Simulation summary

interfacial O interstitial, NiSi₂(110) on Si(110), 0.8×10¹⁴ atoms/cm²; DFT (r2SCAN) (remark: an idealized interface; this method failed its lab check); dopant segregation energy (interface minus Si bulk) -0.04 eV; dopant energy at the interface relative to that in bulk NiSi₂ -1.49 eV; change in the conduction-band Schottky barrier with dopant segregation (doped − undoped) -0.02 eV
interfacial P-site Se in the In₀.₅Al₀.₅P/In₀.₅Ga₀.₅P(001) heterostructure, 1.55×10¹⁴ atoms/cm²; hybrid DFT (HSE06); dopant energy at the interface relative to that in bulk In₀.₅Ga₀.₅P 0.03 eV; dopant energy at the interface relative to that in bulk In₀.₅Al₀.₅P -0.02 eV; partitioning energy (bulk In₀.₅Al₀.₅P minus bulk In₀.₅Ga₀.₅P) 0.05 eV
SrBi₂O₄ (100) (C2/m)/MgO (100) (Fm3̄m) stack; r2SCAN+rVV10 with HSE06 band edges; valence band lineup (SrBi₂O₄ measured from MgO) 0.63 eV; conduction band lineup (SrBi₂O₄ measured from MgO) -2.53 eV
Al₀.₁₈₇₅Ga₀.₈₁₂₅As₀.₃₇₅Sb₀.₆₂₅/InAs heterojunction on InAs(001); HSE06+SOC; valence band lineup (Al₀.₁₈₇₅Ga₀.₈₁₂₅As₀.₃₇₅Sb₀.₆₂₅ measured from InAs) 0.421 eV; calculated band gap E_g of InAs 0.300 eV
Sc₃Si₅–Si (100) interface, with Au segregated at the interface; r2SCAN with HSE06 band edges (remark: this method failed its lab check); Schottky barrier Φ_n 0.06 eV; Schottky barrier Φ_p 1.06 eV
Cu(001) on CoSi2(110) (fluorite structure); r2SCAN+rVV10; work of interfacial separation per unit area 3.28 J/m^2; adhesion energy W_ad (capped at twice the metal's surface energy) 3.28 J/m^2; wetting angle 52 degrees; equilibrium interface separation d_eq 1.98 Å
La(111) on TaN(001) (rock salt structure); r2SCAN+rVV10 (remark: this method failed its lab check); wetting angle 0 degrees
Lu₀.₉Al₀.₁O₁.₅/GaP stack; r2SCAN with hybrid band edges (remark: a learned potential made the glass; this method failed its lab check); electron barrier height 1.493 eV; hole barrier height 1.993 eV
TiPt₈–SiGe (100) interface; DFT (r2SCAN); interface energy per unit area -1.77 J/m^2
ZrO₂ covered by crystalline Hf₃TiN₄, with 7 O/nm² at the interface; r2SCAN with HSE06 band edges (remark: a learned potential made the glass; doubtful); Schottky barrier Φ_p 3.668 eV
ScCu₂Ga–GaN (0001̄) interface; r2SCAN with HSE06 band edges (remark: this method failed its lab check); Schottky barrier Φ_n 0.44 eV; Schottky barrier Φ_p 2.71 eV
Ni (001)/Nb₂O₅ (110) interface; r2SCAN+rVV10; equilibrium interface separation d_eq 1.53 Å
film of Tm₂O₃ (110) (Ia3̄) on LaAlO₃ (112̄0) (R3̄c); r2SCAN+rVV10; interface separation energy 2.44 J/m^2; minimum interfacial distance 1.88 Å; interface dipole (ID) -0.84 eV
WSSe/MoSeS bilayer; HSE06 with r2SCAN's spin-orbit shift; calculated band gap E_g of MoSeS 1.938 eV; calculated band gap E_g of WSSe 1.904 eV
Ta₅Si₃–Si (100) interface, with Pd segregated at the interface; DFT (r2SCAN); interface energy per unit area 1.29 J/m^2
P6/mmm YSi2(10-10) on Fm-3m MgO(100); r2SCAN+rVV10 (remark: this method failed a lab check: work of separation); interface separation energy 0.47 J/m^2
F-43m CdS(111)A on P-3m1 Ge2As2Te5(0001); r2SCAN+rVV10; interface separation energy 0.40 J/m^2; minimum interfacial distance 3.14 Å; interface dipole (ID) 0.46 eV
film of CdP₂ (100) (Pna2₁) on InGaN₂ (010) (Pmc2₁) [wurtzite (10-10)]; r2SCAN+rVV10; interface separation energy 1.58 J/m^2; minimum interfacial distance 2.20 Å; interface dipole (ID) -0.34 eV
P21/m ZrS3(001) on Pnma CaMnO3(100); r2SCAN+rVV10; interface separation energy 0.40 J/m^2; minimum interfacial distance 3.11 Å; interface dipole (ID) -0.32 eV
Cu₃Au (111)/AlF₃ (011̄2) interface; r2SCAN+rVV10 (remark: this method failed a lab check: a work of adhesion's change between two substrates); work of interfacial separation per unit area 0.44 J/m^2; adhesion energy W_ad (capped at twice the metal's surface energy) 0.44 J/m^2; wetting angle 137 degrees
Pm-3m CuAu3(111) on Cmcm BaPdS2(110); r2SCAN+rVV10 (remark: this method failed a lab check: work of separation); interface separation energy 0.72 J/m^2
Mo–Cd₂SeTe (001) interface; DFT (r2SCAN); interface energy per unit area 1.52 J/m^2
TiSi on CdZnTe2(110); r2SCAN with HSE06 band edges (remark: this method failed a lab check: a barrier's change between two contacts on one III–V crystal; this method failed a lab check: a barrier's change between two nitrides or other such compounds on Si or Ge); Schottky barrier Φ_n 0.39 eV; Schottky barrier Φ_p 1.09 eV
monolayer HfSe2 on PdBi2; r2SCAN+rVV10; unrelaxed work of separation W_sep 0.395 J/m^2; interfacial separation d_int 3.318 Å; work function Φ of the contact 3.773 eV; VL shift on addition of the two-dimensional layer 1.141 eV